DFT results

## Cd4Zn3S5Te2 (space group R3m), +0.5% biaxial strain in the (0001) plane
HISS results
calculated E_gap: 0.89 eV

## Hg2Ga2Se3Te (space group R3m), on the lattice of In2Ga2Se3Te
HSE06+D3(BJ) results
remark: doubtful
calculated E_gap: 0.23 eV